Simulation summary

Task: estimate the TASK result for the C_Si defect near the polar-face SiO2/4H-SiC interface (a-SiO2/4H-SiC(0001) Si-face, interface 1, 2.1 Å into the a-SiO2, site bonded to 4 O) (remark: one site in one model; one charge is only metastable; includes a wider rearrangement of the stack; the same calculation in HSE06 missed its lab check).
Answer: trap energy ET − EV for the +1/0 transition, with EV of 4H-SiC -1.87 eV